* cubic dititanium carbide, temperature: 300: Boltzmann equation in PET-MAD, on a structure that the potential relaxed and DFT didn't (remark: without scattering by electrons; metallic, and in good metals electrons carry most of the heat; the lattice part leaves out scattering by electrons, so may be too high) mean LTC at room temperature (phonon Boltzmann equation, machine-learned force field) 28.12 W/mK, κph at room temperature along the most thermally conductive direction, from the BTE using a machine learning potential (MLP) 28.12 W/mK, lowest principal lattice thermal conductivity (LTC) at room temperature from a phonon BTE calculation with a machine learning potential (MLP) 28.12 W/mK, MLIP-based Boltzmann-transport lattice thermal conductivity anisotropy (highest/lowest direction) at room temperature 1.00, average lattice thermal conductivity without isotope scattering at room temperature from the Boltzmann transport equation with a machine-learned interatomic potential 29.63 W/mK, lattice thermal conductivity along the a axis at room temperature from the Boltzmann transport equation with a machine learning interatomic potential 28.12 W/mK